Calculated properties

gaseous InMe3(NMe3)⁺, doublet, cation of: trimethyl(trimethylamine)indium
functional: ωB97X-D3(BJ)
max Hirshfeld ρ_spin on one CH₃ ligand: 0.80
Hirshfeld spin population on the trimethylamine ligand: 0.01

the gas-phase reaction Fe(triaz)2 → Fe(triaz) + triaz, triaz: 1,3-diisopropyltriazenido
functional: a collision-limit estimate on ωB97M(2)//PBE0-D3(BJ)
remark: not checked against measurements; a ground state's spin is unsure
log10 of the upper-bound first-order rate constant (s⁻¹) in the high-pressure limit at 200 °C: -26.0
log10 of the upper-bound first-order rate constant (s⁻¹) in the high-pressure limit at 300 °C: -18.0
log10 of the upper-bound first-order rate constant (s⁻¹) in the high-pressure limit at 400 °C: -12.3

INT2 for Ge–Sn cleavage by HF in the GeSn cluster model GeF3-SnH3 in aqueous solution, 3 further explicit waters, etchant at 1 mol/L, associative path; at this point: adduct
functional: ωB97M-V/SMD//B3LYP-D4
Wiberg bond order (WBO) of the germanium–tin bond to the leaving group: 0.87
q_IAO(central Ge): 1.38 e
IAO atomic charge on the departing Sn atom: 0.51 e
Ge-O Wiberg bond order (new bond): 0.33

zinc-blende SiGe (F-43m), P on Ge's site next to interstitial O, an ordered alloy, charge -1, atom: P with 4 Si at 2.28 to 2.39 Å and 1 O at 2.59 Å, part of the defect
functional: HSE06 ΔSCF on r²SCAN geometries
remark: such values missed their lab check, which had only other elements; one k-point can split like atoms by about 0.3 eV
P 2p core-level binding energy shift relative to substitutional P on the Ge site in charge state +1: -1.35 eV

amorphous InGaZnO4 quenched at 270 K/ps, O atom (bonded to 1 In and 3 Zn at 1.89 to 2.11 Å), pristine, quenched model 7
functional: LAK on r²SCAN geometries
remark: such values missed their lab check; a learned potential made the glass
C_Q(¹⁷O): -1.94 MHz

m-HfO2 (111) slab in vacuum (P21/c, 5 cation layers), 4 O removed per 49 Å² of each surface, with 2 F added in place of each
functional: r²SCAN+rVV10
remark: not checked against measurements
interlayer spacing between cation layers 1 and 2 (numbered from the surface, averaged over both faces): 2.891 Å
interlayer spacing between cation layers 2 and 3 (numbered from the surface, averaged over both faces): 2.812 Å

a-SiO2 with a surface OH coverage of 4.1 per nm², reaction O-[C5H13O2Si]* + HfCl4 → O-HfCl3* + [C5H13O2Si]Cl at a full inhibitor layer of trimethoxy(propyl)silane (bound by Si(nPr)(OMe)3 + H* → SiC5H13O2* + CH4O; 2.8 per nm²), 1.45 nm² supercell
functional: HSE06-D3(BJ)//r²SCAN+rVV10
remark: not checked against measurements; one patch of a glass that a learned potential made; the slab has a lower form
transition-state energy referenced to the reactants at infinite separation: 1.85 eV
activation barrier from the adsorbed state: 2.78 eV
overall reaction energy, separated reactants to separated products: -0.29 eV

reaction SiI* → I* + Si* on Si-terminated ZrSi2(021) (axes c < a < b)
functional: rev-vdW-DF2
remark: this method missed its lab check
barrier height from the adsorbed reactant to the transition state: 0.35 eV

gaseous SiCl3(acac), name: (acetylacetonato)trichlorosilane
functional: binary-encounter-Bethe (BEB) theory on Hartree-Fock orbitals with an ωB97M-V threshold
remark: not checked against measurements
electron-impact total ionization cross section (TICS) at 70 eV: 24.4 Å²
electron-impact total ionization cross section (TICS) at 100 eV: 24.0 Å²
electron-impact total ionization cross section (TICS) at 200 eV: 19.3 Å²
electron-impact total ionization cross section (TICS) at 500 eV: 11.4 Å²
electron-impact total ionization cross section (TICS) at 1000 eV: 6.92 Å²

bare Mo(110), reaction [C5H7O2]* + Mo(cht)(CO)3 → [C5H7O2]Mo(cht)(CO)2* + CO (Mo(cht)(CO)3 = tricarbonyl(cycloheptatriene)molybdenum) at a full inhibitor layer of acetylacetone (enol) (bound by Hacac → C5H7O2* + ½ H2; 3.3 per nm²), 1.54 nm² cell
functional: rev-vdW-DF2//r²SCAN+rVV10
remark: not checked against measurements; an unconfirmed saddle
transition-state energy referenced to the reactants at infinite separation: 1.68 eV
activation barrier from the adsorbed state: 2.26 eV

dimer-reconstructed Si(100)-(2×1) surface with each dimer atom capped by one Cl, etch step (*Si)SiCl3 + HCl(g) → *SiH + SiCl4(g) (HCl breaking the last Si-Si back bond; once the site has reacted with 2 HCl), 1.18 nm² surface cell
functional: r²SCAN+rVV10
remark: includes the strain of a crowded layer; other bonds change too
bond length of the newly formed Si–H bond in the product state: 1.48 Å

ZrN (Fm-3m), coherent twin boundary through the cations on (111)
functional: DFT (r2SCAN)
remark: not checked against measurements
planar fault energy: 43.8 mJ/m²